DFT results

According to r2SCAN+U and HSE06, VMg₅O₆ (C2/m, monoclinic) has an optical permittivity ε_opt of 3.25, an ionic part of the relative permittivity of 6.27, a refraction index of 1.80, a Δn of 0.001, an optical reflectivity at photon energies below E_g of 0.082 and an α_el of 11.6 Å³ per formula unit.